| Crystal | Case | Method | Remark | Mean length of the stretching bonds [Å] |
|---|---|---|---|---|
| OH-terminated α-cristobalite SiO₂(101) with 4.9 single Si-OH groups per nm² | band of the C-C stretch of CH3 bonded to C (mixed with the rock of CH3 bonded to C; the lower in wavenumber of 2 such; 3 modes per cell) at the reacting site after the step O-H* + Hf(OEt)4 → O-Hf(OEt)3* + EtOH, computational cell 1.6 nm² in area | rev-vdW-DF2 | the product may have lower forms | 1.521 |